## Nb2Os (space group P42/mnm)
DFT (r2SCAN) results
mass per unit volume: 12.43 g/cm3
signed distance to the hull of all other phases (positive above): 3 meV atom⁻¹
E$_{coh}$ per atom: 7.29 eV/atom
DOS at E$_{F}$: 0.72 per eV per atom

## 8H-ZnS(21$\bar{3}$0) slab
DFT (r2SCAN) results
surface energy σ: 0.62 J m⁻²